[r2SCAN+rVV10] OsSbTe (space group P21/c): net magnetization = 0.00 μB/atom
[r²SCAN] monoclinic Fe10 Sc1 Si2 (space group C2/m): net magnetization = 1.81 μB/atom
[DFT-LDA] Hf8GeTe7Se32 (space group C2/m): net magnetization = 0.00 μB/atom
[r²SCAN] Co4Ni3 (space group R-3m): net magnetization = 1.33 μB/atom
[r²SCAN] cubic Th31 Zr1 (space group Pm3̄m): net magnetization = 0.00 μB/atom
[HSEsol] orthorhombic Ba1 Cd1 S2 (space group Pnma): net magnetization = 0.00 μB/atom
[r²SCAN] Dy3Fe2Si3 (space group Cmcm) (remark: 4f moments left out): net magnetization = 0.00 μB/atom
[r2SCAN+rVV10] monoclinic Er2 Ga3 Rh1 (space group Cm) (remark: 4f moments left out): net magnetization = 0.00 μB/atom
[r²SCAN] orthorhombic Ag2 S1 Sn1 Te2 (space group Cmc2₁): net magnetization = 0.00 μB/atom
[r2SCAN+rVV10] monoclinic Ba2 S4 V1 (space group P2₁/m) (remark: the magnetic order is undecided): net magnetization = 0.14 μB/atom
[HSE] tetragonal As4 Si1 Sn1 Zn2 (space group I4̄): net magnetization = 0.00 μB/atom
[r²SCAN] Cs8Cd7In8CrF48 (space group P1) (remark: the magnetic order is undecided): net magnetization = 0.06 μB/atom
[r²SCAN] monoclinic As5 Sc1 (space group P2₁/m): net magnetization = 0.00 μB/atom
[r2SCAN+rVV10] monoclinic Ba5 O14 V5 (space group Cm): net magnetization = 0.04 μB/atom
[r²SCAN] tetragonal Pd5 Si1 Tl1 (space group P4/mmm): net magnetization = 0.00 μB/atom
[r2SCAN+rVV10] cubic Ir1 Tc1 Ti2 (space group Fm3̄m): net magnetization = 0.00 μB/atom
[r2SCAN+D4] monoclinic Bi1 S2 (space group C2/m): net magnetization = 0.00 μB/atom
[optB86b-vdW] α-GeTe: net magnetization = 0.00 μB/atom
[r²SCAN] monoclinic B2 Na2 O10 Te1 Y2 (space group P2₁/c): net magnetization = 0.00 μB/atom
[HSEsol] tetragonal Ga2 Te5 (space group I4/m): net magnetization = 0.00 μB/atom
[r2SCAN+D4] TbBiSe3 (space group R3m) (remark: 4f moments left out): net magnetization = 0.00 μB/atom
[r2SCAN+rVV10] MoZn16Sn15Sb16As16 (space group P1) (remark: the magnetic order is undecided): net magnetization = 0.03 μB/atom
[r²SCAN] cinnabar-type HgTe: net magnetization = 0.00 μB/atom
[r2SCAN+rVV10] monoclinic ordered Ba₁.₅Ca₀.₅Ge (space group P2₁/m): net magnetization = 0.00 μB/atom